[HSE06] K3TlSc2S6 (C2/m): computed direct band gap = 2.26 eV, D_calc = 3.51 g cm⁻³, formation energy with respect to competing phases = 55 meV/atom
[r2SCAN+rVV10] monoclinic copper(I) borate (No. 12): D_calc = 4.39 g cm⁻³, cohesive energy Ec = 5.02 eV per atom
[r²SCAN] triclinic yttrium zirconate (No. 1), (10-2) facet: surface energy γ = 1.03 J m-2
[r2SCAN+rVV10] rhombohedral Mo9Sn2Y2Li2O24 (No. 160): D_calc = 5.72 g cm⁻³, formation energy with respect to competing phases = 18 meV/atom, cohesive energy Ec = 5.97 eV per atom
[r2SCAN+rVV10] tetragonal ordered HgI0.5Cl0.5 (No. 113): cell volume per atom = 32.5 Å³/atom
[r²SCAN] triclinic VTiLaO6 (No. 2), spin-paired calculation: cell volume per atom = 14.1 Å³/atom
[r2SCAN+rVV10] CaB2C2 (P4/mbm): net magnetic moment μ = 0.00 μB per atom
[r2SCAN+U] monoclinic VFeLa2O6 (No. 12): heat of formation = -3.03 eV per atom